DFT results

Within DFT-HSE06, a dangling orbital on arsenic back-bonded to two Ga atoms close to where Al2O3 meets the As-terminated (001) face of GaAs (0.7 Å into the GaAs from interface 1, the upper As-terminated (001) face of GaAs against Al2O3, total charge 0, reaction: among the atoms of As-H + H2O, a step that breaks As-H and O-H and forms As-As, Al-O and H-H) (remark: one path at one site in one model; not checked against measurements) is found to have an initial-state energy relative to the isolated neutral passivated site and gas-phase H2O of -0.24 eV and a final-state energy minus the summed energies of the separate neutral passivated site and gas-phase H2O molecule of -0.83 eV.